ordered Hf0.5Zr0.5C (#123) / LDA (remark: doubtful: it includes the strain energy of another functional's geometry) / excess enthalpy over a mechanical mixture of Fm-3m ZrC and Fm-3m HfC 6.231 meV/atom